{"formula": "C", "sg": "Fd3̄m, cubic", "case": "point defect Co_C, charge +1", "xc": "r²SCAN", "d(Co–C) for the 4 closest C atoms [Å]": 1.74, "harmonic cobalt–carbon stretch constant for the 4 closest carbon atoms [eV/Å²]": 25.5}